First-principles data

Calculations on TiMoCN (space group P3m1) with DFT (PBEsol) yield a volume of 10.1 Å³/atom.

With non-SCC DFTB+LJ (tight binding), we obtain for SiC7 (space group P-43m) a volume of 7.3 Å³/atom.